Computed values

bare TiN(100) versus amorphous Si3N4 with 4.3 NH2 and 4.3 NH per nm², initial uptake of tris(cyclopentadienyl)lanthanum with no inhibitor, precursor at 10 Pa by transition-state theory on optB88-vdW//r2SCAN+rVV10 (no better than guessing on published processes) (remark: r2SCAN+rVV10 missed its lab check on sticking probabilities; first steps on ideal surfaces, not a film's selectivity; one patch of a glass that a learned potential made; the limits are for a further step that takes 1 s or no time; the slab has a lower form; this approach missed its lab check on selectivity; uptake on TiN(100) may be too high) -> lower limit of log10 of the uptake rate on TiN(100) over that on Si3N4 (150 °C) -2.8, lower limit of log10 of the uptake rate on TiN(100) over that on Si3N4 (250 °C) -3.2, lower limit of log10 of the uptake rate on TiN(100) over that on Si3N4 (350 °C) -3.4, upper limit of log10 of the uptake rate on TiN(100) over that on Si3N4 (150 °C) 0.0, upper limit of log10 of the uptake rate on TiN(100) over that on Si3N4 (250 °C) 0.0, upper limit of log10 of the uptake rate on TiN(100) over that on Si3N4 (350 °C) 0.0